{"formula": "diamond cubic Si", "sg": "Fd-3m", "case": "Ta on Si's site, net spin 1 μB at charge 0 and 2 μB at charge -1", "xc": "HSE06", "remark": "such energies were too low in their lab check", "vertical transition energy for radiative electron capture, initial charge state 0 [eV]": 0.31, "optical ionization energy (vertical) for electron detrapping from charge -1 [eV]": 0.38, "vertical optical emission energy, defect to valence band, charge -1 before capture [eV]": 0.76, "vertical optical ionization energy, hole to the valence band, initial charge state 0 [eV]": 0.82}
{"formula": "monoclinic hafnium oxide", "sg": "P21/c, No. 14", "case": "Hf vacancy (V_Hf), spin-polarized, total moment 1 μB at charge state +1 and 0 μB at charge state 0", "xc": "DD-r²SCAN", "remark": "the same atoms are lower as another defect; such values missed their lab check", "vertical transition energy for radiative electron capture, initial charge state +1 [eV]": 3.82, "optical ionization energy (vertical) for electron detrapping from charge 0 [eV]": 6.52}
{"formula": "alpha-alumina", "case": "Rh in an interstitial position (Rh_i), N↑ − N↓ equivalent to 0 μB at q = +3 and 1 μB at q = +2, higher-lying local minimum at q = +3", "xc": "DD-r²SCAN", "remark": "such values missed their lab check", "vertical transition energy for radiative electron capture, initial charge state +3 [eV]": 4.21, "optical ionization energy (vertical) for electron detrapping from charge +2 [eV]": 7.73, "vertical optical emission energy, defect to valence band, charge +2 before capture [eV]": 2.42, "vertical optical ionization energy, hole to the valence band, initial charge state +3 [eV]": 5.94}
{"formula": "HZO (HfZrO4)", "sg": "Pc, No. 7", "case": "O vacancy (V_O), on the O sublattice with 2 Hf and 2 Zr neighbours, average bond length 2.19 Å, total magnetization 0 μB for q = 0 and 1 μB for q = -1, in a metastable structure at q = 0", "xc": "HSE06", "remark": "the host also self-traps holes; such energies were too low in their lab check", "vertical optical emission energy, defect to valence band, charge -1 before capture [eV]": 4.24}
{"formula": "alpha-quartz silica", "sg": "P3221, No. 154", "case": "vanadium atom occupying a Si lattice site, spin-polarized, total moment 1 μB at charge state 0 and 2 μB at charge state -1", "xc": "HISS", "remark": "such values missed their lab check", "vertical transition energy for radiative electron capture, initial charge state 0 [eV]": 2.32, "optical ionization energy (vertical) for electron detrapping from charge -1 [eV]": 5.14, "vertical optical emission energy, defect to valence band, charge -1 before capture [eV]": 3.83, "vertical optical ionization energy, hole to the valence band, initial charge state 0 [eV]": 6.65}
{"formula": "diamond-cubic Ge", "sg": "Fd-3m", "case": "Ir on Ge's site, net spin 0 μB at charge +1 and 1 μB at charge 0", "xc": "HSE06", "remark": "such energies were too low in their lab check", "vertical transition energy for radiative electron capture, initial charge state +1 [eV]": 0.42, "optical ionization energy (vertical) for electron detrapping from charge 0 [eV]": 0.58, "vertical optical emission energy, defect to valence band, charge 0 before capture [eV]": 0.21, "vertical optical ionization energy, hole to the valence band, initial charge state +1 [eV]": 0.37}
{"formula": "β-gallium oxide", "sg": "C2/m, No. 12", "case": "W atom occupying a Ga lattice site (W_Ga), 6-fold O-coordinated Ga site, mean distance 2.00 Å, total magnetic moment 0 μB for q = +3 and 1 μB for q = +2", "xc": "DD-r²SCAN", "remark": "such values missed their lab check", "vertical transition energy for radiative electron capture, initial charge state +3 [eV]": 1.84, "optical ionization energy (vertical) for electron detrapping from charge +2 [eV]": 4.24}
{"formula": "cubic yttrium oxide", "case": "O vacancy (V_O), spin-polarized, total moment 0 μB at charge state +2 and 1 μB at charge state +1", "xc": "HSE06", "remark": "such energies were too low in their lab check", "vertical transition energy for radiative electron capture, initial charge state +2 [eV]": 1.56, "optical ionization energy (vertical) for electron detrapping from charge +1 [eV]": 3.63}
{"formula": "hexagonal lanthanum oxide", "case": "H in an interstitial position (H_i), N↑ − N↓ equivalent to 1 μB at q = 0 and 0 μB at q = -1, higher-lying local minimum at q = 0", "xc": "DD-r²SCAN", "remark": "one charge is never the lowest (negative U); the host also self-traps holes; such values missed their lab check", "vertical optical emission energy, defect to valence band, charge -1 before capture [eV]": 1.00, "vertical optical ionization energy, hole to the valence band, initial charge state 0 [eV]": 3.55}
{"formula": "IGZO (InGaZnO4)", "sg": "P2/m, No. 10", "case": "vacancy–H complex (V_O–H_i), cations ordered, O site, first shell of 3 In + 1 Zn with mean distance 2.12 Å, m_tot = 1 μB at q = +2 and 0 μB at q = +1, metastable (not lowest-energy) state at q = +1", "xc": "DD-r²SCAN", "remark": "one charge is never the lowest (negative U); the pair isn't bound at some charges; such values missed their lab check", "vertical transition energy for radiative electron capture, initial charge state +2 [eV]": 0.22, "optical ionization energy (vertical) for electron detrapping from charge +1 [eV]": 2.55, "vertical optical emission energy, defect to valence band, charge +1 before capture [eV]": 1.53, "vertical optical ionization energy, hole to the valence band, initial charge state +2 [eV]": 3.86}
{"formula": "bixbyite indium oxide", "sg": "Ia-3, No. 206", "case": "S atom occupying an O lattice site (S_O), spin-polarized, total moment 1 μB at charge state +1 and 0 μB at charge state 0", "xc": "r2SCAN", "remark": "one charge is never the lowest (negative U); such energies were too low in their lab check", "vertical transition energy for radiative electron capture, initial charge state +1 [eV]": 0.22}
{"formula": "4H-silicon carbide", "sg": "P63mc, No. 186", "case": "C–H complex (C_Si–H_i), quasi-cubic Si site, spin moment 1 μB in charge state 0 and 0 μB in charge state -1", "xc": "HISS", "remark": "such values missed their lab check", "vertical transition energy for radiative electron capture, initial charge state 0 [eV]": 0.12, "optical ionization energy (vertical) for electron detrapping from charge -1 [eV]": 1.60, "vertical optical emission energy, defect to valence band, charge -1 before capture [eV]": 2.08, "vertical optical ionization energy, hole to the valence band, initial charge state 0 [eV]": 3.56}
{"formula": "beta-silicon nitride", "case": "Rh atom occupying a Si lattice site (Rh_Si), spin-polarized, total moment 2 μB at charge state -1 and 3 μB at charge state -2", "xc": "DD-r²SCAN", "remark": "such values missed their lab check", "vertical transition energy for radiative electron capture, initial charge state -1 [eV]": 2.44, "optical ionization energy (vertical) for electron detrapping from charge -2 [eV]": 4.15, "vertical optical emission energy, defect to valence band, charge -2 before capture [eV]": 2.80, "vertical optical ionization energy, hole to the valence band, initial charge state -1 [eV]": 4.51}
{"formula": "aluminum nitride (AlN)", "case": "N antisite on the Al site (N_Al), N↑ − N↓ equivalent to 0 μB at q = 0 and 1 μB at q = -1, higher-lying local minimum at q = -1", "xc": "DD-r²SCAN", "remark": "a lower electronic state was found; such values missed their lab check", "vertical transition energy for radiative electron capture, initial charge state 0 [eV]": 0.67, "optical ionization energy (vertical) for electron detrapping from charge -1 [eV]": 4.71, "vertical optical emission energy, defect to valence band, charge -1 before capture [eV]": 1.94, "vertical optical ionization energy, hole to the valence band, initial charge state 0 [eV]": 5.98}
{"formula": "gallium nitride (GaN)", "case": "Ga vacancy (V_Ga), spin-polarized, total moment 1 μB at charge state -2 and 0 μB at charge state -3", "xc": "r2SCAN", "remark": "such energies were too low in their lab check", "vertical transition energy for radiative electron capture, initial charge state -2 [eV]": 0.13, "optical ionization energy (vertical) for electron detrapping from charge -3 [eV]": 0.94, "vertical optical emission energy, defect to valence band, charge -3 before capture [eV]": 1.42, "vertical optical ionization energy, hole to the valence band, initial charge state -2 [eV]": 2.23}
{"formula": "indium phosphide (InP)", "case": "Ga atom occupying a P lattice site (Ga_P), spin-polarized, total moment 2 μB at charge state +2 and 3 μB at charge state +1", "xc": "DD-r²SCAN", "remark": "one charge is never the lowest (negative U); the same atoms are lower as another defect; the spin is unsure; such values missed their lab check", "vertical transition energy for radiative electron capture, initial charge state +2 [eV]": 0.88, "vertical optical ionization energy, hole to the valence band, initial charge state +2 [eV]": 0.60}